First-principles data

HSE06 with spin–orbit coupling gives BaAsF (Cmcm) a undoped conductivity over relaxation time (300 K) of 250 ×10¹⁸ per Ω m s, a undoped conductivity over relaxation time (600 K) of 250 ×10¹⁸ per Ω m s and a undoped conductivity over relaxation time (900 K) of 250 ×10¹⁸ per Ω m s. HSE06 with spin–orbit coupling predicts that Ba₂GeAs₂ (P2₁/c) has a undoped conductivity over relaxation time (best conducting, 600 K) of 0.0019 ×10¹⁸ per Ω m s, a undoped conductivity over relaxation time (best conducting, 900 K) of 0.065 ×10¹⁸ per Ω m s, a undoped conductivity over relaxation time (second, 600 K) of 0.00090 ×10¹⁸ per Ω m s, a undoped conductivity over relaxation time (second, 900 K) of 0.030 ×10¹⁸ per Ω m s, a undoped conductivity over relaxation time (third, 600 K) of 0.00075 ×10¹⁸ per Ω m s and a undoped conductivity over relaxation time (third, 900 K) of 0.022 ×10¹⁸ per Ω m s. r2SCAN with spin–orbit coupling predicts that CdSnSbP (I2₁2₁2₁) (remark: The undoped crystal's own electrons and holes change the coefficient by 10 μV/K or more up to 10¹⁸ per cm³ at 300 K, up to 10¹⁹ at 600 K and up to 10²⁰ at 900 K, and the second set's often at heavier doping and lower temperature too. Those values, of which some even have their sign reversed, hang on the gap, and on giving electrons and holes the same relaxation time. r2SCAN usually makes a gap too narrow. HSE06 gives these bands a gap of 0.28 eV) has a undoped conductivity over relaxation time (c, 300 K) of 0.23 ×10¹⁸ per Ω m s, a undoped conductivity over relaxation time (c, 600 K) of 0.81 ×10¹⁸ per Ω m s and a undoped conductivity over relaxation time (c, 900 K) of 1.7 ×10¹⁸ per Ω m s. r2SCAN with spin–orbit coupling gives Cd₂Sn₂SbAs₃ (C2) (remark: The undoped crystal's own electrons and holes change the coefficient by 10 μV/K or more up to 10¹⁹ per cm³ at 300 K, up to 10¹⁹ at 600 K and up to 10²⁰ at 900 K, and the second set's often at heavier doping and lower temperature too. Those values, of which some even have their sign reversed, hang on the gap, and on giving electrons and holes the same relaxation time. r2SCAN usually makes a gap too narrow. HSE06 gives these bands a gap of 0.11 eV) a undoped conductivity over relaxation time (300 K) of 0.41 ×10¹⁸ per Ω m s, a undoped conductivity over relaxation time (600 K) of 1.2 ×10¹⁸ per Ω m s and a undoped conductivity over relaxation time (900 K) of 2.2 ×10¹⁸ per Ω m s.